Q: What does PBEsol give for B substituting for Si in 3C-SiC (F-43m) (1 in 27) (remark: doubtful: it includes the strain energy of another functional's geometry)?
A: The substitutional energy is 2.48 eV.

Q: What does HSE06@PBE give for a Va_Sb⁰ center in L-SbOF (simulation box of 24 atoms)?
A: The calculated electronic gap between occupied and empty levels is 1.463 eV, the net spin magnetization integrated over the cell is 1 μ_B and the largest single-site spin moment (m_max) is 0.244 μ_B.

Q: What does r²SCAN give for a neutral H interstitial in In5PAs4 (Cm) (30-atom cell, from the pure elements) (remark: doubtful)?
A: The energy of formation is 1.34 eV.

Q: What does HSE06@PBE give for the (100) surface of Ga4AlP5 (Imm2) (3.9 Å film)?
A: The VBM depth below vacuum is 6.18 eV.

Task: estimate the WC result for the (101) surface plane of MnFe (P4/mmm) (7.9 Å thick film) (remark: doubtful).
Answer: calculated band gap 0.00 eV

Q: What does WC give for body-centered cubic Nb?
A: The density of states N(E) averaged over approximately EF ± 0.4 eV is 1.356 states/eV per atom.

Q: What does PBE give for a F_O center (site 1 of 3) in RuIr3O8 (Cmmm) (dopant: F, 6.25%)?
A: The density of states N(E) averaged over approximately EF ± 0.4 eV is 0.484 states/eV per atom.

Task: estimate the r²SCAN result for NaLi3PbO4 (P-1).
Answer: V/N 11.1 A^3/atom